1. amorphous mixed oxide of indium, gallium and zinc in the atomic proportions 2:1:2, In atom (bonded to 5 O and 1 H; to 6 O without the defect; 2.22 Å from the defect) at an O vacancy holding two H (charge 0; as two H on metals; the missing O was bonded to 3 In and 1 Zn; nearest metals In at 2.0 Å, Zn at 2.1 Å, In at 2.2 Å, In at 2.3 Å and Zn at 3.6 Å): DFT-r2SCAN (remark: such values missed their lab check, which had only other elements; a learned potential made the glass) ¹¹⁵In nuclear quadrupole coupling constant (C_Q) 187 MHz, electric field gradient asymmetry parameter 0.37
2. amorphous indium zinc oxide with an atomic In:Zn ratio of 5:1, In atom (bonded to 6 O at 2.10 to 2.34 Å), no defects, quench #5: HSE06 on r2SCAN geometries (remark: such values missed their lab check, which had only other elements; a learned potential made the glass) ¹¹⁵In nuclear quadrupole coupling constant (C_Q) -111 MHz
3. amorphous mixed oxide of indium, gallium and zinc in the atomic proportions 10:1:1, In atom (bonded to 6 O; 2.99 Å from the defect) at interstitial H (charge -1; as H on metal; nearest metals In at 1.9 Å, In at 2.0 Å, Zn at 2.5 Å, In at 3.0 Å and In at 3.6 Å): HSE06 on r2SCAN geometries (remark: such values missed their lab check, which had only other elements; a learned potential made the glass; usually not the lowest form at this charge) ¹¹⁵In nuclear quadrupole coupling constant (C_Q) 250 MHz
4. amorphous In-Ga-Zn oxide (In:Ga:Zn = 2:1:3), In atom (bonded to 5 O; 3.66 Å from the defect) at interstitial H (charge -1; as H on metal; nearest metals Zn at 1.6 Å, Zn at 1.7 Å, Ga at 2.5 Å, Zn at 2.5 Å and Ga at 3.0 Å): HSE06 on r2SCAN geometries (remark: such values missed their lab check, which had only other elements; a learned potential made the glass; usually not the lowest form at this charge) ¹¹⁵In nuclear quadrupole coupling constant (C_Q) 216 MHz
5. amorphous indium zinc oxide with an atomic In:Zn ratio of 2:1, In atom (bonded to 5 O at 2.02 to 2.24 Å), no defects, quench #8: HSE06 on r2SCAN geometries (remark: such values missed their lab check, which had only other elements; a learned potential made the glass) ¹¹⁵In nuclear quadrupole coupling constant (C_Q) 368 MHz
6. amorphous mixed oxide of indium, gallium and zinc in the atomic proportions 2:3:1, In atom (bonded to 4 O; to 5 O without the defect; 3.90 Å from the defect) at an O vacancy (charge 0; the missing O was bonded to 1 In, 1 Ga and 2 Zn; nearest metals Ga at 1.3 Å, Zn at 1.8 Å, Zn at 1.9 Å, In at 2.4 Å and In at 3.3 Å): DFT-r2SCAN (remark: such values missed their lab check, which had only other elements; a learned potential made the glass) ¹¹⁵In nuclear quadrupole coupling constant (C_Q) 665 MHz, electric field gradient asymmetry parameter 0.19
7. amorphous mixed oxide of indium, gallium and zinc in the atomic proportions 5:1:6, In atom (bonded to 5 O; to 6 O without the defect; 3.44 Å from the defect) at an O vacancy with one H 2.0 Å away (charge -1; as H on metal; the missing O was bonded to 1 In, 1 Ga and 1 Zn; the metals nearest to the vacant site are Zn at 1.6 Å, Ga at 1.7 Å, In at 2.3 Å, Zn at 3.4 Å and In at 3.4 Å): LAK on r2SCAN geometries (remark: such values missed their lab check, which had only other elements; a learned potential made the glass; it may ionize in a larger cell; metals trap two of the electrons, and in HSE06 such forms are almost never as stable as charge +1) ¹¹⁵In nuclear quadrupole coupling constant (C_Q) -265 MHz
8. amorphous mixed oxide of indium, gallium and zinc in the atomic proportions 2:1:1, In atom (bonded to 5 O; to 6 O without the defect; 3.19 Å from the defect) at interstitial H (charge +1; as a hydroxyl; nearest metals Zn at 2.6 Å, In at 2.7 Å, In at 3.0 Å, In at 3.0 Å and In at 3.0 Å): HSE06 on r2SCAN geometries (remark: such values missed their lab check, which had only other elements; a learned potential made the glass; includes a lasting rearrangement of the glass) ¹¹⁵In nuclear quadrupole coupling constant (C_Q) 273 MHz
9. amorphous mixed oxide of indium, gallium and zinc in the atomic proportions 3:1:1, In atom (neighbours O at 2.10, 2.11, 2.12, 2.17 and 2.27 Å; nearest metal Ga at 2.85 Å; 2.8 Å from the defect) at interstitial H (charge +1; as a hydroxyl; nearest metals Zn at 2.4 Å, In at 2.6 Å, In at 2.7 Å, In at 2.8 Å and In at 3.4 Å): DFT-r2SCAN (remark: such values missed their lab check, which had only other elements; a learned potential made the glass) ¹¹⁵In nuclear quadrupole coupling constant (C_Q) 383 MHz, electric field gradient asymmetry parameter 0.20
10. amorphous indium zinc oxide with an atomic In:Zn ratio of 1:5, In atom (bonded to 5 O at 2.06 to 2.37 Å), no defects, quench #4: DFT-r2SCAN (remark: such values missed their lab check, which had only other elements; a learned potential made the glass) ¹¹⁵In nuclear quadrupole coupling constant (C_Q) -257 MHz, electric field gradient asymmetry parameter 0.17
11. amorphous indium gallium oxide with an atomic In:Ga ratio of 1:2, In atom (bonded to 6 O at 2.10 to 2.36 Å), no defects, quench #7: DFT-r2SCAN (remark: such values missed their lab check, which had only other elements; a learned potential made the glass) ¹¹⁵In nuclear quadrupole coupling constant (C_Q) 250 MHz, electric field gradient asymmetry parameter 0.53
12. amorphous In-Ga oxide (In:Ga = 1:5), In atom (bonded to 6 O; 3.42 Å from the defect) (the higher in coupling of 2 such) at interstitial H (charge -1; as H on metal; nearest metals Ga at 1.6 Å, Ga at 2.9 Å, In at 3.4 Å, In at 3.4 Å and Ga at 3.5 Å): LAK on r2SCAN geometries (remark: such values missed their lab check, which had only other elements; a learned potential made the glass; usually not the lowest form at this charge; the sign means little, as η is near 1) ¹¹⁵In nuclear quadrupole coupling constant (C_Q) -154 MHz
13. amorphous indium zinc oxide with an atomic In:Zn ratio of 1:1, In atom (bonded to 6 O; 3.60 Å from the defect) at an O vacancy (charge 0; the missing O was bonded to 2 In and 2 Zn; nearest metals In at 1.7 Å, In at 2.0 Å, Zn at 2.1 Å, Zn at 2.5 Å and In at 3.6 Å): LAK on r2SCAN geometries (remark: such values missed their lab check, which had only other elements; a learned potential made the glass) ¹¹⁵In nuclear quadrupole coupling constant (C_Q) -199 MHz
14. amorphous InGaZnO4, In atom (bonded to 6 O; 3.56 Å from the defect) at an O vacancy with one H 2.3 Å away (charge +1; as H on metal; the missing O was bonded to 1 In, 1 Ga and 2 Zn; the metals nearest to the vacant site are Ga at 2.0 Å, Zn at 2.2 Å, Zn at 2.4 Å, In at 3.0 Å and Ga at 3.1 Å): DFT-r2SCAN (remark: such values missed their lab check, which had only other elements; a learned potential made the glass) ¹¹⁵In nuclear quadrupole coupling constant (C_Q) -104 MHz, electric field gradient asymmetry parameter 0.58
15. amorphous indium gallium oxide with an atomic In:Ga ratio of 1:1, In atom (bonded to 6 O; 3.57 Å from the defect) at an O vacancy (charge 0; the missing O was bonded to 3 In and 1 Ga; nearest metals Ga at 1.5 Å, In at 2.0 Å, In at 2.4 Å, In at 2.5 Å and Ga at 3.5 Å): DFT-r2SCAN (remark: such values missed their lab check, which had only other elements; a learned potential made the glass) ¹¹⁵In nuclear quadrupole coupling constant (C_Q) 187 MHz, electric field gradient asymmetry parameter 0.28
16. amorphous In-Ga-Zn oxide (In:Ga:Zn = 5:1:3), In atom (bonded to 6 O; 3.95 Å from the defect) at an O vacancy holding one H (charge +1; as H on metal; the missing O was bonded to 2 In and 2 Zn; nearest metals Zn at 1.8 Å, In at 2.2 Å, In at 2.2 Å, Zn at 2.9 Å and Zn at 3.5 Å): DFT-r2SCAN (remark: such values missed their lab check, which had only other elements; a learned potential made the glass) ¹¹⁵In nuclear quadrupole coupling constant (C_Q) -137 MHz, electric field gradient asymmetry parameter 0.76
17. In2O3 with an amorphous structure, In atom (bonded to 5 O; 3.55 Å from the defect) at interstitial H (charge -1; as H on metal; nearest metals In at 1.9 Å, In at 2.8 Å, In at 2.8 Å, In at 3.1 Å and In at 3.5 Å): DFT-r2SCAN (remark: such values missed their lab check, which had only other elements; a learned potential made the glass; usually not the lowest form at this charge) ¹¹⁵In nuclear quadrupole coupling constant (C_Q) 206 MHz, electric field gradient asymmetry parameter 0.26
18. amorphous mixed oxide of indium, gallium and zinc in the atomic proportions 1:4:1, In atom (bonded to 5 O; 3.48 Å from the defect) at an O vacancy holding one H (charge +1; as H on metal; the missing O was bonded to 1 In and 2 Ga; nearest metals Ga at 2.1 Å, In at 2.5 Å, Ga at 2.6 Å, Ga at 3.2 Å and Ga at 3.4 Å): DFT-r2SCAN (remark: such values missed their lab check, which had only other elements; a learned potential made the glass) ¹¹⁵In nuclear quadrupole coupling constant (C_Q) -158 MHz, electric field gradient asymmetry parameter 0.80
19. amorphous mixed oxide of indium, gallium and zinc in the atomic proportions 4:1:1, In atom (bonded to 6 O; 3.07 Å from the defect) at an O vacancy holding one H (charge -1; as H on metal; the missing O was bonded to 3 In; nearest metals In at 1.4 Å, In at 2.2 Å, In at 2.6 Å, In at 3.6 Å and Ga at 3.8 Å): LAK on r2SCAN geometries (remark: such values missed their lab check, which had only other elements; a learned potential made the glass; metals trap two of the electrons, and in HSE06 such forms are almost never as stable as charge +1; includes a lasting rearrangement of the glass) ¹¹⁵In nuclear quadrupole coupling constant (C_Q) 233 MHz
20. amorphous mixed oxide of indium, gallium and zinc in the atomic proportions 3:2:1, In atom (bonded to 6 O; 3.71 Å from the defect) at an O vacancy holding one H (charge -1; as H on metal; the missing O was bonded to 2 In and 2 Ga; nearest metals Ga at 1.6 Å, Ga at 1.7 Å, In at 2.5 Å, In at 2.9 Å and In at 3.5 Å): LAK on r2SCAN geometries (remark: such values missed their lab check, which had only other elements; a learned potential made the glass; metals trap two of the electrons, and in HSE06 such forms are almost never as stable as charge +1; includes a lasting rearrangement of the glass; the sign means little, as η is near 1) ¹¹⁵In nuclear quadrupole coupling constant (C_Q) -273 MHz
21. amorphous indium zinc oxide with an atomic In:Zn ratio of 1:3, In atom (bonded to 6 O; 3.95 Å from the defect) at interstitial H (charge -1; as H on metal; nearest metals Zn at 1.6 Å, Zn at 1.7 Å, Zn at 2.0 Å, Zn at 2.6 Å and Zn at 3.4 Å): LAK on r2SCAN geometries (remark: such values missed their lab check, which had only other elements; a learned potential made the glass; usually not the lowest form at this charge) ¹¹⁵In nuclear quadrupole coupling constant (C_Q) -162 MHz
22. amorphous In-Ga oxide (In:Ga = 3:1), In atom (bonded to 5 O; to 6 O without the defect; 2.33 Å from the defect) at an O vacancy (charge +2; the missing O was bonded to 3 In and 1 Ga; nearest metals In at 2.2 Å, Ga at 2.2 Å, In at 2.3 Å, In at 2.5 Å and In at 3.3 Å): DFT-r2SCAN (remark: such values missed their lab check, which had only other elements; a learned potential made the glass; the structure isn't a minimum in HSE06; the sign means little, as η is near 1) ¹¹⁵In nuclear quadrupole coupling constant (C_Q) -177 MHz, electric field gradient asymmetry parameter 0.97
23. amorphous In-Ga-Zn oxide (In:Ga:Zn = 1:3:6), In atom (bonded to 5 O; to 6 O without the defect; 2.45 Å from the defect) at an O vacancy holding one H (charge +1; as H on metal; the missing O was bonded to 1 In, 1 Ga and 2 Zn; nearest metals Zn at 1.9 Å, Zn at 2.0 Å, Ga at 2.4 Å, In at 2.4 Å and Zn at 2.9 Å): LAK on r2SCAN geometries (remark: such values missed their lab check, which had only other elements; a learned potential made the glass; the sign means little, as η is near 1) ¹¹⁵In nuclear quadrupole coupling constant (C_Q) 279 MHz
24. amorphous In-Zn oxide (In:Zn = 1:2), In atom (bonded to 5 O at 2.09 to 2.22 Å), defect-free, quenched sample 3: DFT-r2SCAN (remark: such values missed their lab check, which had only other elements; a learned potential made the glass) ¹¹⁵In nuclear quadrupole coupling constant (C_Q) 113 MHz, electric field gradient asymmetry parameter 0.71
25. amorphous indium gallium oxide with an atomic In:Ga ratio of 2:1, In atom (bonded to 5 O; to 6 O without the defect; 3.95 Å from the defect) at an O vacancy holding one H (charge +1; as H on metal; the missing O was bonded to 4 In; nearest metals In at 2.2 Å, In at 2.2 Å, In at 2.5 Å, In at 2.6 Å and Ga at 3.6 Å): LAK on r2SCAN geometries (remark: such values missed their lab check, which had only other elements; a learned potential made the glass) ¹¹⁵In nuclear quadrupole coupling constant (C_Q) -170 MHz